Calculated properties

Task: estimate the PBE0-D3(BJ) result for the gas-phase reaction AlCl2F → AlCl2 + F (remark: not checked against measurements).
Answer: heat of reaction, ΔH, at 298 K 612.9 kJ mol⁻¹ and entropy change of the reaction at 298 K and 1 bar 138 J/(mol K)

Task: estimate the CCSD(T)//PBE0-D3(BJ) result for the gas-phase reaction Rh(hfac)(CO)2 + NH3 → Rh(NH2)(CO)2 + Hhfac (hfac: hexafluoroacetylacetonato) (remark: not checked against measurements).
Answer: ΔrH(298 K) 170.1 kJ mol⁻¹

Q: What does PBE0-D3(BJ)//ωB97X-D3(BJ) give for the gas-phase reaction Hf(CH3O)(MeCp)2(CH3) + cyclo[NHSiH2NHSiH2] → Hf(NHSiH2NHSiH2OCH3)(MeCp)2(CH3) (second reactant: a molecular model of a silazane ring of two Si; surface modeled: silicon nitride) (remark: not checked against measurements; a structure keeps a stray imaginary mode)?
A: The reaction enthalpy ΔH_r (298 K) is -99.1 kJ mol⁻¹.

Task: estimate the PW6B95-D3(BJ)//ωB97X-D3(BJ) result for the gas-phase ligand exchange TaI5 + AlCl3 → TaClI4 + AlCl2I (remark: not checked against measurements).
Answer: reaction enthalpy ΔH_r (298 K) -0.4 kJ mol⁻¹

Q: What does PBE0-D3(BJ) give for the gas-phase reaction Sb(NiPr2)3 → Sb(NHiPr)(NiPr2)2 + propene (remark: not checked against measurements)?
A: The ΔrH(298 K) is 53.7 kJ mol⁻¹ and the ΔrS(298 K, 1 bar) is 206 J/(mol K).

Task: estimate the ωB97M-V//ωB97X-D3(BJ) result for the oxidative addition Ru(CO)4(g) + CH4(g) → RuH(CH3)(CO)4(g) (remark: this method missed its lab check on transition metals' reaction enthalpies).
Answer: reaction enthalpy ΔH_r (298 K) -36.5 kJ mol⁻¹, Δ_rG(100 °C, 1 bar) 16.2 kJ mol⁻¹, Δ_rG(200 °C, 1 bar) 30.4 kJ mol⁻¹, Δ_rG(300 °C, 1 bar) 44.4 kJ mol⁻¹ and Δ_rG(400 °C, 1 bar) 58.3 kJ mol⁻¹

Task: estimate the ωB97M(2)//PBE0-D3(BJ) result for the gas-phase reaction TiCp2Me2 + SiH4 → TiCp2HMe + SiH3Me (remark: not checked against measurements).
Answer: ΔrH(298 K) -28.1 kJ mol⁻¹

Q: What does r²SCAN-D4//PBE0-D3(BJ) give for the gas-phase reaction W(OMe)5 → WH(OMe)4 + HCHO (remark: not checked against measurements)?
A: The ΔrH(298 K) is 204.9 kJ mol⁻¹.

Q: What does r²SCAN-D4//PBE0-D3(BJ) give for the gas-phase reaction SiH3(NH2) → SiH2 + NH3 (remark: not checked against measurements)?
A: The ΔrH(298 K) is 286.6 kJ mol⁻¹.

Task: estimate the PW6B95-D3(BJ)//ωB97X-D3(BJ) result for the silyl-transfer reaction Al(C2H5)3 + Si2H6 → Al(C2H5)2(SiH3) + SiH3CH2CH3 in the gas phase (remark: not checked against measurements).
Answer: reaction enthalpy ΔH_r (298 K) -8.4 kJ mol⁻¹

Task: estimate the CCSD(T)//PBE0-D3(BJ) result for the gas-phase reaction Ta(CH3O)5 → Ta(CH3O)3(HCHO) + CH3OH (remark: not checked against measurements).
Answer: heat of reaction, ΔH, at 298 K 188.4 kJ mol⁻¹

Task: estimate the rev-vdW-DF2//PBE0-D3(BJ) result for the gas-phase reaction W((CH3)3CN)2(N(CH3)2)2 → WH((CH3)3CN)2(N(CH3)2) + CH3NCH2 (remark: not checked against measurements).
Answer: heat of reaction, ΔH, at 298 K 151.8 kJ mol⁻¹

Q: What does PW6B95-D3(BJ)//ωB97X-D3(BJ) give for the gas-phase reaction Hf(CH3O)(MeCp)2(CH3) + Si(NH2)4 → Hf(NHSi(NH2)3)(MeCp)2(CH3) + CH3OH (second reactant: a molecular model of an amino group; surface modeled: silicon nitride) (remark: not checked against measurements)?
A: The reaction enthalpy ΔH_r (298 K) is 54.9 kJ mol⁻¹.

Task: estimate the PBE0-D3(BJ) result for the gas-phase reaction SbH2(OEt) → SbH2(OH) + C2H4 (remark: not checked against measurements).
Answer: ΔrH(298 K) 75.1 kJ mol⁻¹ and ΔrS(298 K, 1 bar) 156 J/(mol K)

Task: estimate the r²SCAN-D4//ωB97X-D3(BJ) result for the oxidative addition Co(CO)2(NO)(g) + CH4(g) → CoH(CH3)(CO)2(NO)(g) (remark: the same calculation in ωB97M-V missed its lab check on transition metals' reaction enthalpies; spin-contaminated; a species has a lower, rearranged form; the path may end in a higher isomer of the product).
Answer: reaction enthalpy ΔH_r (298 K) 48.1 kJ mol⁻¹

Task: estimate the ωB97M-V//PBE0-D3(BJ) result for the gas-phase reaction SiBr3CH3 → SiBr2CH2 + HBr.
Answer: heat of reaction, ΔH, at 298 K 331.1 kJ mol⁻¹

Task: estimate the optB88-vdW//PBE0-D3(BJ) result for the gas-phase reaction Al(CH3CH(CH2)CH3)F2 → AlHF2 + CH3C(CH2)CH3 (remark: not checked against measurements).
Answer: heat of reaction, ΔH, at 298 K 98.2 kJ mol⁻¹

Task: estimate the ωB97M-V//PBE0-D3(BJ) in PySCF result for the gas-phase reaction MoO2F2 → MoO2F + F.
Answer: heat of reaction, ΔH, at 298 K 542.6 kJ mol⁻¹

Task: estimate the ωB97M-V//ωB97X-D3(BJ) result for the gas-phase protolysis Pt(MeCp)(CH3)3 + CH3OH → Pt(CH3O)(MeCp)(CH3)2 + CH4 (remark: this method missed its lab check on transition metals' reaction enthalpies).
Answer: reaction enthalpy ΔH_r (298 K) 23.5 kJ mol⁻¹, Δ_rG(100 °C, 1 bar) 39.4 kJ mol⁻¹, Δ_rG(200 °C, 1 bar) 43.3 kJ mol⁻¹, Δ_rG(300 °C, 1 bar) 47.0 kJ mol⁻¹ and Δ_rG(400 °C, 1 bar) 50.7 kJ mol⁻¹

Q: What does optB88-vdW//PBE0-D3(BJ) give for the gas-phase reaction cyclo[CHCHCHCHCHCHCHCH] → cyclo[CCHCHCHCHCHCHCH] + H?
A: The heat of reaction, ΔH, at 298 K is 377.2 kJ mol⁻¹.

Task: estimate the CCSD(T)//PBE0-D3(BJ) result for the gas-phase reaction RuF5 → RuF4 + F (remark: not checked against measurements).
Answer: heat of reaction, ΔH, at 298 K 232.3 kJ mol⁻¹

Task: estimate the ωB97M(2)//PBE0-D3(BJ) result for the gas-phase reaction Zr(iBu)(OMe)3 → ZrH(OMe)3 + Me2C=CH2 (remark: not checked against measurements).
Answer: ΔrH(298 K) 100.8 kJ mol⁻¹

Task: estimate the PBE0-D3(BJ) result for the gas-phase reaction Al(N(CH3)2)I2 → AlI2 + N(CH3)2 (remark: not checked against measurements).
Answer: heat of reaction, ΔH, at 298 K 352.7 kJ mol⁻¹ and entropy change of the reaction at 298 K and 1 bar 193 J/(mol K)

Q: What does CCSD(T)//PBE0-D3(BJ) give for the gas-phase reaction Hf(nPr)4 → HfH(nPr)3 + propene (remark: not checked against measurements)?
A: The ΔrH(298 K) is 117.9 kJ mol⁻¹.

Task: estimate the CCSD(T)//ωB97X-D3(BJ) result for the gas-phase ligand exchange ZrCl4 + Si2H6 → ZrHCl3 + SiH3SiH2Cl (remark: not checked against measurements).
Answer: reaction enthalpy ΔH_r (298 K) 118.3 kJ mol⁻¹

Task: estimate the PBE0-D3(BJ) result for the gas-phase reaction GeMe3(NiPr2) → GeMe3(NHiPr) + propene (remark: not checked against measurements).
Answer: ΔrH(298 K) 66.0 kJ mol⁻¹ and ΔrS(298 K, 1 bar) 199 J/(mol K)

Q: What does CCSD(T)//ωB97X-D3(BJ) give for the bimolecular gas-phase abstraction step H + IrH(CO)4 → Ir(CO)4 + H2 (remark: the same calculation in ωB97M-V missed its lab check on transition metals' reaction enthalpies; strong spin-orbit coupling is left out)?
A: The reaction enthalpy ΔH_r (298 K) is -123.1 kJ mol⁻¹.

Task: estimate the ωB97M(2)//PBE0-D3(BJ) result for the gas-phase reaction Rh(EtCp)(cod) + NH3 → Rh(NH2)(cod) + EtCpH (cod: 1,5-cyclooctadiene) (remark: not checked against measurements).
Answer: ΔrH(298 K) 242.0 kJ mol⁻¹

Task: estimate the r²SCAN+rVV10//PBE0-D3(BJ) result for the gas-phase reaction SiBr2(CH3)2 → SiBr(CH3)2 + Br (remark: not checked against measurements).
Answer: heat of reaction, ΔH, at 298 K 395.6 kJ mol⁻¹

Q: What does CCSD(T)//ωB97X-D3(BJ) give for the gas-phase ligand exchange HfF4 + Al(CH3)2Cl → HfClF3 + Al(CH3)2F (remark: not checked against measurements)?
A: The reaction enthalpy ΔH_r (298 K) is -3.9 kJ mol⁻¹.

Q: What does r²SCAN-D4//ωB97X-D3(BJ) give for the gas-phase protolysis Cu(iPr-amd) + HCl → CuCl + HiPr-amd (HiPr-amd: N,N'-diisopropylacetamidine, iPr-amd: N,N'-diisopropylacetamidinate) (remark: the same calculation in ωB97M-V missed its lab check on transition metals' reaction enthalpies)?
A: The reaction enthalpy ΔH_r (298 K) is -60.1 kJ mol⁻¹.

Task: estimate the ωB97M(2)//PBE0-D3(BJ) result for the gas-phase reaction BiH2(OiPr) → BiH2(OH) + propene (remark: not checked against measurements).
Answer: ΔrH(298 K) 67.8 kJ mol⁻¹